Calculated properties

crystal & space group & case & theory & remark & result \\
\hline
Se1 V3 & Pm-3n, no. 223 & in the Nb3Se lattice & PBEsol & - & calculated Eg 0.00 eV \\
Mg2 P2 Sr1 & P-3m1, no. 164 & uniaxial [0001] strain of +2.4% & LDA & - & calculated lowest direct band-gap energy E_dir 1.835 eV \\
Al1 Ga1 N2 & P-4m2, no. 115 & biaxial ε∥ = -0.8%, (001) plane & LDA & - & strain-induced change in total energy 1.354 meV/atom; direction-averaged in-plane stress σip (positive for tension) -2.256 GPa \\
Ca1 Cu1 Ga2 Si1 & Imm2, no. 44 & - & rSCAN & doubtful: it includes the strain energy of another functional's geometry & formation energy -0.40 eV atom⁻¹ \\